Simulation summary

r²SCAN+rVV10 run on La4PtPSe2 in P2/m finished: imaginary part of the dielectric constant due to interband transitions at 0.5 eV = 33, imaginary part of the dielectric constant due to interband transitions at 0.75 eV = 19, imaginary part of the dielectric constant due to interband transitions at 1 eV = 12, imaginary part of the dielectric constant due to interband transitions at 1.25 eV = 6.9, imaginary part of the dielectric constant due to interband transitions at 1.5 eV = 6.6, imaginary part of the dielectric constant due to interband transitions at 2 eV = 2.8
r²SCAN run on CaIn6Ni in P4/mmm finished: imaginary part of the dielectric constant due to interband transitions at 0.5 eV = 67, imaginary part of the dielectric constant due to interband transitions at 0.75 eV = 47, imaginary part of the dielectric constant due to interband transitions at 1 eV = 33, imaginary part of the dielectric constant due to interband transitions at 1.25 eV = 29, imaginary part of the dielectric constant due to interband transitions at 1.5 eV = 25, imaginary part of the dielectric constant due to interband transitions at 2 eV = 34
r²SCAN run on Ca2PdPt in Fm-3m finished: imaginary part of the dielectric constant due to interband transitions at 0.5 eV = 33, imaginary part of the dielectric constant due to interband transitions at 0.75 eV = 48, imaginary part of the dielectric constant due to interband transitions at 1 eV = 74, imaginary part of the dielectric constant due to interband transitions at 1.25 eV = 52, imaginary part of the dielectric constant due to interband transitions at 1.5 eV = 27, imaginary part of the dielectric constant due to interband transitions at 2 eV = 11
r²SCAN run on LaThN2 in R-3m finished: imaginary part of the dielectric constant due to interband transitions at 3 eV = 2.5, imaginary part of the dielectric constant due to interband transitions at 5 eV = 5.4
r²SCAN run on CaSr2Zn6 in P6/mmm finished: imaginary part of the dielectric constant due to interband transitions at 0.5 eV = 54, imaginary part of the dielectric constant due to interband transitions at 0.75 eV = 15, imaginary part of the dielectric constant due to interband transitions at 1 eV = 16, imaginary part of the dielectric constant due to interband transitions at 1.25 eV = 17, imaginary part of the dielectric constant due to interband transitions at 1.5 eV = 16, imaginary part of the dielectric constant due to interband transitions at 2 eV = 5.6
r²SCAN run on Ag2LaNi in Cmcm finished: imaginary part of the dielectric constant due to interband transitions at 0.5 eV = 64, imaginary part of the dielectric constant due to interband transitions at 0.75 eV = 42, imaginary part of the dielectric constant due to interband transitions at 1 eV = 34, imaginary part of the dielectric constant due to interband transitions at 1.25 eV = 25, imaginary part of the dielectric constant due to interband transitions at 1.5 eV = 18, imaginary part of the dielectric constant due to interband transitions at 2 eV = 18
r²SCAN run on CaRu2Si4Y in Pm finished: imaginary part of the dielectric constant due to interband transitions at 3 eV = 13, imaginary part of the dielectric constant due to interband transitions at 5 eV = 8.6
r²SCAN run on Al3Ge2La3Rh in P-62m finished: imaginary part of the dielectric constant due to interband transitions at 0.5 eV = 6.0, imaginary part of the dielectric constant due to interband transitions at 0.75 eV = 17, imaginary part of the dielectric constant due to interband transitions at 1 eV = 20, imaginary part of the dielectric constant due to interband transitions at 1.25 eV = 19, imaginary part of the dielectric constant due to interband transitions at 1.5 eV = 26, imaginary part of the dielectric constant due to interband transitions at 2 eV = 25
r²SCAN run on Ge2Pt3Sr in P6_3/mmc finished: imaginary part of the dielectric constant due to interband transitions at 0.5 eV = 45, imaginary part of the dielectric constant due to interband transitions at 0.75 eV = 19, imaginary part of the dielectric constant due to interband transitions at 1 eV = 13, imaginary part of the dielectric constant due to interband transitions at 1.25 eV = 12, imaginary part of the dielectric constant due to interband transitions at 1.5 eV = 7.9, imaginary part of the dielectric constant due to interband transitions at 2 eV = 9.4
r²SCAN run on ZrW14Mo in Cmmm finished: imaginary part of the dielectric constant due to interband transitions at 0.5 eV = 49, imaginary part of the dielectric constant due to interband transitions at 0.75 eV = 29, imaginary part of the dielectric constant due to interband transitions at 1 eV = 29, imaginary part of the dielectric constant due to interband transitions at 1.25 eV = 33, imaginary part of the dielectric constant due to interband transitions at 1.5 eV = 32, imaginary part of the dielectric constant due to interband transitions at 2 eV = 25
r²SCAN+rVV10 run on Bi4InSr2 in P-4m2 finished: imaginary part of the dielectric constant due to interband transitions at 3 eV = 11, imaginary part of the dielectric constant due to interband transitions at 5 eV = 6.9
r²SCAN run on Hf2Zn3 in Cmcm finished: imaginary part of the dielectric constant due to interband transitions at 0.5 eV = 61, imaginary part of the dielectric constant due to interband transitions at 0.75 eV = 40, imaginary part of the dielectric constant due to interband transitions at 1 eV = 25, imaginary part of the dielectric constant due to interband transitions at 1.25 eV = 17, imaginary part of the dielectric constant due to interband transitions at 1.5 eV = 17, imaginary part of the dielectric constant due to interband transitions at 2 eV = 12